Computed values

compound  symmetry  system  method  result
Zn15Au2Zr2  R-3m  -  r²SCAN  principal EFG component Vzz at the Au site -3.91 ×10²¹ V/m²; Au-site field-gradient asymmetry parameter 0.00
Ca2IrCu3Sn4  P-4m2  193Ir Mössbauer spectrum  r²SCAN  iridium quadrupole splitting Δ -0.97 mm/s; principal EFG component Vzz at the Ir site -6.30 ×10²¹ V/m²; Ir-site field-gradient asymmetry parameter 0.00
Mo2WSe6  P3m1  -  HSE06 + SOC  intrinsic Seebeck coefficient at 600 K 87 uV/K
Sc2SnC  P63/mmc  -  r²SCAN  visible transmittance T_vis at a film thickness of 10 nm 29 %